DFT results

Calculations on the (1 0 0) face of orthorhombic Co<sub>3</sub>Pd (Imm2) (6.4 Å film) with PBEsol yield a work function of 4.58 eV.
With MS2, we obtain for Sb substituting for P (site 4 of 5) in In3Al2P5 (Cm) (1 in 15) (remark: doubtful: it includes the strain energy of another functional's geometry) a substitution energy of 1.15 eV.
Calculations on the (1 1 0) face of BC8 elemental silicon (11.8 Å film, hydrogen-capped) with RPBE yield an ionization potential of 4.31 eV.
Calculations on the (11-20) face of delafossite silver aluminum oxide (R-3m) (5.8 Å film) with LDA (remark: doubtful: it includes the strain energy of another functional's geometry) yield a surface energy of 1.51 J/m².